With r2SCAN, we obtain for an O vacancy (charge +1; the missing O was bonded to 2 In and 1 Ga; nearest metals Ga at 1.9 Å, In at 1.9 Å, In at 2.5 Å, Zn at 3.2 Å and In at 3.5 Å) in amorphous InGaZnO4 with a low mass density of 5.53 g cm⁻³ (remark: not checked against measurements; a learned potential made the glass; this form is never the stable one in HSE06) an In, Ga and H hyperfine-induced ESR width (SD of the full spectrum about its centre) of 105.2 mT, an rms EPR linewidth ΔB_rms (whole pattern, In, Ga and H hyperfine structure, top-contributing nucleus left out) of 42.8 mT and a normalized participation ratio of the spin density (~170-atom cell) of 0.053.